Computed values

Compound; System; Theory; Remark; Result
monoclinic Ga2O3; Be_Ga-Cl_O associate, charge +1, spin 1/2, on the Ga site with 4 O at a mean 1.84 Å and the O site with 3 Ga at a mean 1.91 Å, about C1 symmetry, nucleus: Ga with 4 O at 1.81 to 1.89 Å, 3.16 Å from the atom with the most spin; r2SCAN on HSE06 geometries; -; "quadrupole coupling eQVzz/h of ⁶⁹Ga 24.2 MHz; net spin on the atom (in its Voronoi cell) -0.003 electrons"
anatase-structured TiO2–GeO2 ordered as a (100) superlattice; 3 and 1 cation planes in turn, stress-free, space group Pmma, the ideal anatase cell's axes, single domain at 0 K and fixed strain; GGA-PBEsol; the same calculation in r2SCAN+rVV10 missed its lab check; "permittivity between fields of ±1 MV/cm (normal to the layers) 34.4; polarization induced by 1 MV/cm (normal to the layers) 2.95 μC/cm²; energy density stored at 1 MV/cm (normal to the layers) 1.48 J/cm³"